DFT results

At the TASK level, an ordinary As-As bond with an additional oxygen atom close to the interface between an Al2O3 overlayer and As-terminated GaAs(001) (interface 1 (Al2O3 on the upper As-terminated GaAs(001) face), 1.0 Å into the GaAs) (remark: one site in one model; a metastable level in HSE06; the passivant doesn't stay bonded at the defect; the defect moves or rebonds away from this site; includes a wider rearrangement of the stack; the same calculation in HSE06 missed its lab check) shows a trap energy ET − EV for the +2/+1 transition, with respect to the GaAs valence band of 0.58 eV, a trap energy ET − EV for the 0/-1 transition, with respect to the GaAs valence band of 1.10 eV and a trap energy ET − EV for the -1/-2 transition, with respect to the GaAs valence band of 0.15 eV. According to r2SCAN, near-interfacial oxygen vacancy in the HfO2/GaAs(110) system (a-HfO2, 5.4 Å from interface 1 = upper GaAs(110) surface in contact with HfO2, 3×Hf coordination) (remark: one site in one model; a metastable level in HSE06; the glass itself may hold the carrier; the same calculation in HSE06 missed its lab check) has a trap energy ET − EV for the +1/0 transition, with respect to the GaAs valence band of 0.83 eV.